r2SCAN run on barium disilicide (BaSi2) (P4_332), Ga substituting for Si (Ga_Si), with 12.5% gallium (remark: doubtful) finished: doped-site bond distance d_avg, averaged over the 3 nearest neighbours = 2.518 Å
r2SCAN run on Sb5Se8 (F-43m), S substituting for Se (S_Se) (3-fold site), 1 of 32 replaced finished: doped-site bond distance d_avg, averaged over the 3 nearest neighbours = 2.623 Å
r2SCAN run on BaBiBS4 (P-1), In substituting for B (In_B), 1 of 6 replaced finished: doped-site bond distance d_avg, averaged over the 3 nearest neighbours = 2.447 Å, relative variation of the volume per atom = 1.219 %
HSE06 run on CsAu3S2 (P-3m1), Cl substituting for S (Cl_S), 1 of 12 replaced finished: doped-site bond distance d_avg, averaged over the 3 nearest neighbours = 3.166 Å, relative variation of the volume per atom = 1.940 %
r2SCAN run on RbNaPtAs2 (Cmcm), Se substituting for As (Se_As), 1 of 16 replaced (remark: doubtful: the result may have an error that comes from the set-up or the analysis) finished: doped-site bond distance d_avg, averaged over the 3 nearest neighbours = 2.683 Å
HSE06 run on In7Te10 (R32), Ni substituting for Te (Ni_Te) (site 5 of 5), 1 of 20 replaced finished: doped-site bond distance d_avg, averaged over the 3 nearest neighbours = 2.597 Å, relative variation of the volume per atom = -7.513 %
r2SCAN run on Cd3O2S (Cc), Au substituting for Cd (Au_Cd) (next to 3 O), 1 of 18 replaced (remark: doubtful: a label or description may not fit the structure that was computed) finished: doped-site bond distance d_avg, averaged over the 3 nearest neighbours = 2.218 Å
r2SCAN run on bismuth orthosilicate (Bi4Si3O12) (I-43d), Ni substituting for Bi (Ni_Bi), 1 of 8 replaced (remark: doubtful: the run may have ended in a false, metastable or unconverged electronic or spin state) finished: doped-site bond distance d_avg, averaged over the 3 nearest neighbours = 1.897 Å
r2SCAN run on GaBiO4 (Cmmm), Cl substituting for O (Cl_O) (next to 1 Bi and 2 Ga), 1 of 16 replaced (remark: doubtful: the result may have an error that comes from the set-up or the analysis) finished: doped-site bond distance d_avg, averaged over the 3 nearest neighbours = 2.458 Å
r2SCAN run on BaCu2Sb2Se6 (P-1), Bi substituting for Se (Bi_Se) (next to 1 Cu and 2 Sb), 1 of 18 replaced finished: doped-site bond distance d_avg, averaged over the 3 nearest neighbours = 2.906 Å, relative variation of the volume per atom = -1.132 %
r2SCAN+D3(BJ) run on silver tricyanomethanide (AgC4N3) (Ima2), Au substituting for Ag (Au_Ag), 1 of 6 replaced (remark: doubtful: the result may have an error that comes from the set-up or the analysis) finished: doped-site bond distance d_avg, averaged over the 3 nearest neighbours = 2.294 Å
r2SCAN run on MgRh2BiO6 (R3), C substituting for O (3-fold site), 1 in 24 (remark: doubtful: the result may have an error that comes from the set-up or the analysis) finished: doped-site bond distance d_avg, averaged over the 3 nearest neighbours = 2.070 Å